Within r²SCAN on r²SCAN+rVV10 geometries, a free-standing (101) film of 6 cation layers cut from tetragonal (P42/nmc) Hf0.5Zr0.5O2 (indexed on a 3.6 × 3.6 × 5.2 Å cell, Hf and Zr in alternate planes, bare, doped with 2 Y for Hf and 1 O vacancy per 45 Å² cell, dopants in the middle layers) (remark: not checked against measurements; the doped film is only metastable) is found to have a dopant formation energy with bixbyite Y2O3 as source and monoclinic HfO2 as sink of -0.210 eV per Y and an absolute change in vacuum-level offset upon doping of 0.47 eV.

a free-standing (101) film of 6 cation layers cut from tetragonal (P42/nmc) HfO2 (indexed on a 3.6 × 3.6 × 5.2 Å cell, 1×2 cell, bare, doped with 2 Y for Hf and 1 O vacancy per 89 Å² cell, dopants in the middle layers) was studied in PBEsol on r²SCAN+rVV10 geometries (remark: not checked against measurements; the doped film is only metastable), where its dopant formation energy with bixbyite Y2O3 as source and monoclinic HfO2 as sink equals -0.225 eV per Y and its absolute change in vacuum-level offset upon doping equals 0.18 eV.